Computed values

Formula; Symmetry; Case; Theory; Remark; Change in fault energy per 1% of sites, estimated for a dilute random solid solution [mJ/m²]
hexagonal hafnium; P6₃/mmc; Os on Hf's site at the I2 stacking fault on (0001); r2SCAN; "this method missed its lab check; a lower structure may be missing"; -7.9